Simulation summary

* low-density non-crystalline InGaZnO4 (mass density 5.53 g/cm³), H atom (neighbours Ga at 1.61 Å (which has 3 O), In at 1.96 Å (4 O); nearest O at 2.59 and 2.63 Å) at an O vacancy holding one H (charge 0; as H on metal; the missing O was bonded to 1 In and 2 Ga; nearest metals Ga at 1.6 Å, In at 2.1 Å, Ga at 2.4 Å, In at 3.5 Å and Zn at 3.5 Å): r2SCAN meta-GGA (remark: not checked against measurements; a learned potential made the glass; this form is never the stable one in HSE06) one-third of the trace of the ¹H hyperfine tensor 5.2 MHz, principal hyperfine parameter A_ii of ¹H (smallest in magnitude) 3.8 MHz, principal hyperfine parameter A_ii of ¹H (second largest in magnitude) 4.7 MHz, A_max(¹H) (hyperfine principal value of largest magnitude) 7.2 MHz